r²SCAN predicts that the Cr$_{\mathrm{Si}}$ defect in Si (lowest-energy configuration for each charge state) has an isotropic principal value of the elastic dipole (positive if it expands the crystal) (charge 0) of 2.1 eV.
HSE06 on r2SCAN geometries gives the 24 Ga atoms in am-InGaZnO$_{4}$ (defect-free, melt-quenched sample 4) (remark: such values missed their lab check; a learned potential made the glass) a mean size of the quadrupole coupling C_Q of ⁷¹Ga (over all) of 16.7 MHz, a mean size of the quadrupole coupling C_Q of ⁷¹Ga (over the 17 bonded to 4 O) of 18.3 MHz and a mean size of the quadrupole coupling C_Q of ⁷¹Ga (over the 5 bonded to 5 O) of 13.7 MHz.
HSE06 on r2SCAN+rVV10 geometries predicts that a (10-10) slab in vacuum with 5 cation layers cleaved from bulk wurtzite AlN (space group P6_3mc) (nothing adsorbed on either face) (remark: not checked against measurements; the k-mesh can miss a band edge) has an electron affinity (from the bulk band edge, mean of both faces) of 1.21 eV.
r2SCAN ΔSCF on r2SCAN+rVV10 geometries predicts that a surface Ga atom (bonded to 3 N, and to O of the adsorbate; 0.1 Å below the adsorbate-free surface's top heavy atom) beside reacted acetic acid (split into C2H3O2 (on Ga) and H (on N)) on bare GaN(10-10) (coverage 1.01 per nm²) (remark: its lab check passed, but had no case like this; other products may be lower) has a core-level Ga 2p3/2 binding-energy shift (relative to the substrate's own line) of 0.85 eV, an initial-state part of the Ga 2p3/2 shift (relative to the substrate's own line) of 0.50 eV and a final-state (screening) part of the Ga 2p3/2 shift (relative to the substrate's own line) of 0.35 eV.
HSE06 gives F on O's site in amorphous In-Ga oxide (In:Ga = 3:1) (mean over 4 sites with 2 In + 1 Ga around the defect's anion, Fermi level at the conduction band minimum, against ½F2 and ½O2) (remark: a learned potential made the glass; not checked against measurements; some sites trap no further electrons; some of its traps are shallow in r2SCAN, and may ionise in a larger cell) a formation energy (charge -1) of 1.84 eV.
HSE06 on r2SCAN+rVV10 geometries predicts that the 180° domain wall parallel to (21-30) in ZnO (wurtzite, P6_3mc) (stepped IDB* (a kink each 2½ cells), propagating through movement of those kinks, under -2% c-plane biaxial strain) (remark: not checked against measurements; small changes of the gap are unreliable) has a calculated band gap (of a single domain, on the supercell's k-mesh) of 2.51 eV, a calculated band gap (with the walls, on the supercell's k-mesh) of 2.52 eV, a valence band edge relative to a single domain's of 0.03 eV and a conduction band edge relative to a single domain's of 0.04 eV.
r²SCAN gives nonpolar orthorhombic Pbcn HfO$_{2}$ co-doped with 12.5% Y on the cation sublattice and 6.25% F on the anion sublattice (zero external stress, random alloy modelled by one Hf$_{28}$Y$_{4}$O$_{60}$F$_{4}$ SQS) (remark: not checked against measurements) a shortest edge of the pseudocubic cell of 4.977 Å, a middle edge of the pseudocubic cell of 5.245 Å and a longest edge of the pseudocubic cell of 5.714 Å.
B2GP-PLYP-D3(BJ)//ωB97X-D3(BJ) predicts that gaseous RuCl4 (name: ruthenium tetrachloride) (remark: not checked against measurements; a ground state's spin is unsure; spin-contaminated) has a vertical electron affinity of 2.71 eV.
r2SCAN+rVV10//rev-vdW-DF2 predicts that the reaction Al(C2H5)(Cp)* → Al(C2H5)* + (Cp)* on Al/Rh-terminated RhAl(110) (remark: this method puts whole depositions too far uphill) has a reaction energy (each species adsorbed separately) of 0.12 eV.
r2SCAN+rVV10 gives the ligand transfer F* + TiCl4 → Cl* + TiFCl3, which hands Cl to a top Al atom (originally bonded to 5 F) on α-AlF3(01-12) at its fivefold site (1.92 nm² cell) (remark: the saddle may be that of another motion) a zero-point correction to the activation barrier (from the adsorbed state) of -0.01 eV and a zero-point correction to the transition-state energy (relative to the separated reactants) of 0.02 eV.
detailed balance with unit sticking on optB88-vdW//rev-vdW-DF2 gives H2O adsorbed on Al/Co-terminated CoAl(110) (remark: the same calculation in rev-vdW-DF2 missed its lab check on binding energies) a log10 of the desorption rate constant in s⁻¹ (200 °C) of 10.6, a log10 of the desorption rate constant in s⁻¹ (300 °C) of 11.3 and a log10 of the desorption rate constant in s⁻¹ (400 °C) of 11.8.
ωB97X-D3(BJ) gives gaseous MoOClBr (name: bromochlorooxomolybdenum) a harmonic wavenumber (mode 1 of 6 in ascending order) of 87 cm-1, a harmonic wavenumber (mode 2 of 6 in ascending order) of 109 cm-1, a harmonic wavenumber (mode 3 of 6 in ascending order) of 186 cm-1, a harmonic wavenumber (mode 4 of 6 in ascending order) of 306 cm-1, a harmonic wavenumber (mode 5 of 6 in ascending order) of 431 cm-1 and a harmonic wavenumber (mode 6 of 6 in ascending order) of 1112 cm-1.